Simulation summary

formula	space group	system	theory	largest lasting moment of a d shell in the paramagnet [μB]	largest instantaneous moment of a d shell [μB]	mass enhancement of the quasiparticles
Mo2O3	R-3c, No. 167	+1.5% uniaxial strain along [11-20], other dimensions held	PBEsol+DMFT	0.000	1.632	1.146